Calculated properties

formula	space group	case	functional	remark	result
pristine β-Si₃N₄(0001)	-	band of the antisymmetric Si-N stretch of N bonded to three Si (mixed with the skeletal bend at Si bonded to three C and N; the higher in wavenumber of 2 such; one mode per cell) at the reacting site after the step SiMe3(NMe2) → SiMe3* + NMe2*, 1.5 nm² surface cell	r²SCAN+rVV10	not checked against measurements; the product may have lower forms	IIR per cell (E ⊥ surface) 14 km/mol
chlorine-terminated silicon (111) surface (one Cl per topmost atom) after replacing 2.6 chlorine atoms per square nanometer with fluorine	-	recoil ejection of SiF from the surface, single trajectory, recoil energy 7.731 eV, whole SiF group kicked along the outward surface normal, 3 Si–Si bonds to the surface, group's Si atom 2.06 Å below the topmost atom, 1.15 nm² cell, 0 K	r²SCAN molecular dynamics	-	potential energy change at 9.38 fs 0.91 eV; potential energy change at 19.9 fs 2.80 eV; potential energy change at 33.34 fs 4.57 eV; potential energy change at 49.5 fs 5.19 eV; potential energy change at 67.37 fs 5.48 eV; potential energy change at 86.85 fs 6.22 eV
gas-phase abstraction Ru(Me-amd)2(CO)2 + OH → Ru(CH3NC(CH3)NCH2)(Me-amd)(CO)2 + H2O	-	Me-amd: N,N'-dimethylacetamidinate	ωB97X-D3(BJ)	-	Hirshfeld charge of Ru in the first product 0.42 e; d(O–H) of the new bond in the second product 0.96 Å; Mayer bond order (MBO) of the newly formed O–H bond in the second product 1.00; O Hirshfeld charge (product 2) -0.33 e
gaseous CO2	-	name: carbon dioxide	G0W0@ωB97X-D3(BJ)//ωB97X-D3(BJ)	not checked against measurements	negative of the energy of occupied level 5 relative to vacuum, counted from the highest, degenerate levels grouped 34.3 eV; negative of the energy of occupied level 6 relative to vacuum, counted from the highest, degenerate levels grouped 35.9 eV
Si vacancy with added H near the interface of amorphous SiO₂ on amorphous InGaZnO₄	-	within non-crystalline SiO₂, 1.8 Å from interface no. 1	HISS	one site in one model; includes a wider rearrangement of the stack; the same calculation in HSE06 missed its lab check	(+1/-1) charge transition level above the VBM of amorphous InGaZnO₄ 2.51 eV
cubic Y2O3	Ia-3	F on O's site next to Si on Y's site, charge -1, C1 symmetry, local vibrational mode: the highest of 2, mainly a stretch of O-Si	RPBE at r²SCAN's lattice	its lab check passed, but had no case like this	ν_harm 725 cm^-1
Al₃Ru₂	#139	free-standing (110) slab, 0.65 nm thick,, 3-monolayer film, J ∥ [11̄1̄], 300 K	RPBE on rescaled r²SCAN geometries	not checked against measurements	ballistic conductance per unit width 4.60 G₀/nm; specific ballistic conductance Gb/A 0.539 ×10¹⁵ S/m²; per-area ballistic conductance ratio (G/A)/(G/A)_bulk 1.68; conductivity relative to bulk at the same constant relaxation time 1.54
BaTiO₃ in the perovskite structure with 1 Nd and 1 Al substituting for Ba and Ti, respectively, per 8 f.u.	-	one quasirandom arrangement, vanishing stress tensor, sp. gr. R3m	DD-PBE0 on r²SCAN+rVV10 geometries	not checked against measurements; 4f levels left out	calculated bandgap energy 3.6 eV
NiAl	Pm-3m	Nb on Al's site, rich limits set by the pure elements or spontaneous vacancies, ignoring other compounds	r²SCAN	not checked against measurements	defect formation energy of dissolved Nb, Ni-rich chemical potentials, bulk Nb reference 0.25 eV; defect formation energy of dissolved Nb, Al-rich chemical potentials, bulk Nb reference 1.31 eV
zirconium mononitride	#225	constant hydrostatic P = −2 GPa, (110)[11̄0] shear, other σij relaxed, stress and strain referenced to the state under P alone	PBEsol	not checked against measurements; in r2SCAN an instability sets in before the peak	τ_ideal (true shear stress, first peak) 26.5 GPa; engineering shear strain γ at the ideal shear strength 17.5 %
reaction CH₃OH* → CH₃* + OH* on Ru(101̄5) precovered with 1.2 chd per nm²	-	1.69 nm² cell, chd: 1,3-cyclohexadiene	RPBE//rev-vdW-DF2	the clean surface was searched harder than the layer; the clean surface's cell may differ in width	transition-state destabilization relative to the clean surface, both energies referenced to the gas (positive = less stable) 0.45 eV
single silver adatom at the B-type step edge, with its triangular microfacet, on rhodium (111)	-	-	r²SCAN+rVV10	this method missed its lab check on barriers; the slab's magnetism may be an artefact	activation energy for adatom hopping on the upper terrace 0.087 eV; hop barrier for an adatom attached at the step's foot, moving along the step 0.420 eV; E_hop for descent over the step (from the upper edge) 0.512 eV; step-edge (Ehrlich–Schwoebel) barrier for interlayer hopping, descent saddle minus terrace saddle 0.474 eV; step-descent barrier by exchange, from the upper step edge 0.801 eV; Ehrlich–Schwoebel barrier for exchange (step-descent saddle energy minus terrace saddle energy) 0.762 eV